Simulation summary

When Ge on Si's site next to N on O's site in alpha-quartz SiO2 (space group P3221) (charge 0, spin 1/2, about C1 symmetry, nucleus: Si with 3 O at 1.60 to 1.61 Å and 1 N at 1.71 Å, 1.71 Å from the atom with the most spin) is calculated with HSE (remark: the isotropic part lacks core polarization), the principal ²⁹Si hyperfine value (smallest in size) is 37.1 MHz, the principal ²⁹Si hyperfine value (middle in size) is 37.8 MHz and the principal ²⁹Si hyperfine value (largest in size) is 39.5 MHz.